low-cristobalite SiO2(101) (single-silanol coverage: 4.9 nm⁻²), band of the O-H stretch of weakly hydrogen-bonded OH bonded to Si (the higher in wavenumber of 2 such; one mode per cell) at the reacting site after the step O-SiMe3* + BCl3 → O-BCl2* + SiMe3Cl (earlier: SiMe3(NMe2) binds at O-H and loses NMe2 as HNMe2), 1.6 nm² supercell / DFT-PBEsol (remark: not checked against measurements; the product may have lower forms) / infrared intensity (per cell, field normal to the surface): 73 km/mol